C1 S6 Si1 Tl4 (P-1, no. 2), (-311) face | r2SCAN+rVV10 | surface energy: 0.25 J/m²
inverse spinel copper(II) gallate (Imma, no. 74), (103) face | r2SCAN+U+rVV10 | surface energy: 1.64 J/m²
Cl1 I2 La1 (I4/m, no. 87), (100) face | r2SCAN+rVV10 | surface energy: 0.17 J/m²
La2 Th1 (I4/mmm, no. 139), (001) face | r2SCAN+rVV10 | surface energy: 0.76 J/m²